Calculated properties

PBEsol ΔSCF on r2SCAN+rVV10 geometries gives a surface Si atom (bonded to 3 Co and 2 Si, and to N of the adsorbate; level with the adsorbate-free surface's top heavy atom) beside reacted trisilylamine (split into H7NSi3 (on Co and Si), H (on Co) and H (on Co and Si)) on uncovered (111) face of CoSi2 with a terminal silicon–cobalt–silicon trilayer (coverage 0.91 per nm²) (remark: its lab check passed, but had no case like this; other products may be lower) a BE(Si 2p3/2) relative to the Fermi edge with single-line experimental calibration of 99.97 eV and a Si 2p3/2 BE shift from the substrate signal of 0.40 eV.
HSE06 ΔSCF on r2SCAN geometries predicts that an O atom (neighbours Zn at 1.92 Å (which has 4 O), Zn at 1.95 Å (4 O), Zn at 1.96 Å (4 O), Zn at 2.10 Å (3 O); 2.55 Å from the defect) at interstitial H (charge -1; as H on metal; nearest metals Zn at 1.7 Å, Zn at 2.0 Å, Zn at 2.2 Å, Zn at 3.0 Å and Ga at 3.2 Å) in amorphous Ga-Zn oxide (Ga:Zn = 1:5) (remark: not checked against measurements; a learned potential made the glass; usually not the lowest form at this charge; without the cell's charged background, about 0.2 eV higher per unit of positive charge) has an O 1s core-level shift (CLS) from the mean O binding energy in the pristine film of -0.56 eV.
rev-vdW-DF2//r2SCAN+rVV10 gives the reaction O-H* + Ru(chd)(CO)3 → O-Ru(CO)3(chd·H)* (Ru(chd)(CO)3 = tricarbonyl(1,3-cyclohexadiene)ruthenium) on a-HfO2 with a surface OH coverage of 6.7 per nm² (1.19 nm² cell) (remark: r2SCAN+rVV10 missed its lab check on barriers; a lower path may exist; one patch of a glass that a learned potential made) an ETS − EIS, with the adsorbed state as initial state (IS) of 2.20 eV and an ETS relative to the separated reactants of 1.37 eV.
r2SCAN+rVV10 gives Ti-site-substituted TiO2 of α-PbO2 type containing 3 Te per 8-formula-unit cell (one quasi-random cell, stress-free) (remark: this method missed its lab check; the α-PbO2-type cell is partly reconstructed; these methods wrongly put other TiO2 phases below rutile; the α-PbO2-type cell's phonons weren't tested) a ΔE_tot w.r.t. the rutile-type phase of -64.1 meV per formula unit.
a mean-field microkinetic model on r2SCAN+rVV10//rev-vdW-DF2 (worse than guessing on published processes) gives thermal ALD of RuSi on Ru/Si-terminated CsCl-type RuSi(110) from Ru(acac)3, then SiH3CH3 (doses: 10 Pa for 2 s then 100 Pa for 10 s, with 5 s purges, acac: acetylacetonate) (remark: this model missed its lab check; the model has no sink for the precursor's carbon, so any that stays limits growth; saturation is unsure, as dense layers rebuild the surface; no growth of RuSi, with solid SiO2 favoured; that may be false, as this functional puts deposition too far uphill; not yet steady) a net areal density of Ru atoms added per cycle at 200 °C of 0.00 atoms/nm² and a net areal density of Si atoms added per cycle at 200 °C of 0.00 atoms/nm².
r2SCAN+rVV10 predicts that single Pt atom on free-standing graphene with a six-atom vacancy (one ring removed) whose 6 edge atoms are substituted by O (where it lands) (remark: this method missed its lab check) has a perpendicular distance from the mid-plane of the sheet of 2.05 Å.
HSE06-D3(BJ)//r2SCAN+rVV10 gives the etch step (*N)2(*NH)SiF + H2O(g) → (*N)2SiF(OH)···*NH2 (H2O adding across the Si-N back bond (to *NH); biaxially strained by +4%) on NH2/NH-terminated β-Si3N4(0001) (6.0 NH2/nm², 6.0 NH/nm²) (1.62 nm² cell) a computed band gap of the thin slab before the reaction step, including surface states of 4.41 eV, a vacuum-referenced highest occupied eigenvalue of the slab prior to the step of -5.15 eV, a lowest unoccupied orbital energy of the initial slab on the absolute vacuum scale of -0.74 eV, a computed electronic gap of the thin slab model at the TS geometry, counting surface states of 4.45 eV and a computed gap between the highest occupied and lowest unoccupied levels of the thin slab with adsorbed products, including surface states of 4.31 eV.
transition-state theory on rev-vdW-DF2//r2SCAN+rVV10 gives the reaction BuSH → SH* + C4H9* (BuSH = butanethiol) on clean (110) surface of copper (1.08 nm² cell, gas at 10 Pa) (remark: this method missed its lab check on sticking probabilities; with estimated vibrations) a log k (base 10, k in s⁻¹) for the surface reaction from the adsorbed state at 250 °C of 3.3.
HSE06+D3(BJ)//r2SCAN+rVV10 gives Cu_4/Si(100)-(2×1) with each dimer capped by one NH2 and one H, all NH2 groups lying along one side of the row (lowest form found, unreacted with the surface) (remark: the same calculation in r2SCAN+rVV10 missed its lab check; an atom lies within the surface; includes the cost of raising sunken adatoms to the surface; rests on an intact structure that is metastable against reacting with the surface) a binding energy per atom relative to isolated adatoms (positive = bound) of 0.66 eV.
r2SCAN+rVV10 predicts that ferroelectric orthorhombic (Pca2_1) HfO2(111) sandwiched between short-circuited Pt(111) electrodes (6 cation planes thick, fcc Pt strained to fit the film, abrupt single-domain model, polarization counted from cubic fluorite, at the interface that the polarization points away from) (remark: not checked against measurements; an electrode reconstructed) has an area-normalised count of contacts from film oxygen to electrode platinum of 8.9 per nm², a min. contact length (film O to electrode Pt) of 2.05 Å, an average O(film)–Pt(electrode) bond length of 2.17 Å, an area-normalised count of contacts from film hafnium to electrode platinum of 20.1 per nm², a min. contact length (film Hf to electrode Pt) of 2.97 Å and an average Hf(film)–Pt(electrode) bond length of 3.35 Å.
PBE0-D3(BJ)/SMD//B3LYP-D4 gives the aqueous scission of the silicon–oxygen bond in Si(OSiH3)2(OH)-OSiH3 (a molecular model for SiO2) by HF in the presence of H3O⁺ (3 further explicit waters, etchant at 1 mol/L, its parts already together, associative path) (remark: this method missed its lab check) an effective activation Gibbs energy at 25 °C (maximum rise above the lowest preceding minimum, reactants included) of 73.9 kJ mol⁻¹ and a log₁₀(k_TST/s⁻¹) per bond (25 °C, [preassociated etchant] = 1 M) of -0.2.
a mean-field microkinetic model on rev-vdW-DF2 (worse than guessing on published processes) gives Mo3Si-on-Mo3Si(110) thermal ALD (Si-terminated starting surface, MoBr4 pulse then Si2H6 pulse) (doses: 10 Pa for 2 s then 100 Pa for 10 s, with 5 s purges) (remark: this model missed its lab check; growth from the precursor alone may be false; some by-products' volatility is assumed; self-limited growth, off the film's composition; the amount may depend on the film's assumed reach) a net areal density of Mo atoms added per cycle at 300 °C of 20 atoms/nm², a net areal density of Si atoms added per cycle at 300 °C of 41 atoms/nm², a net areal density of Mo atoms added per cycle at 400 °C of 22 atoms/nm² and a net areal density of Si atoms added per cycle at 400 °C of 45 atoms/nm².